With r2SCAN, we obtain for rhombohedral KNbO3 [R3m, No. 160] a static dielectric constant of 33.4. Experimentally, KNbO3 (Amm2) has a static permittivity of 700 (293 K, approximate value).
With PBEsol, we obtain for Pb2HfTiO6 [R3] (on the lattice of Pb2HfZrO6) a static dielectric constant of 25.9.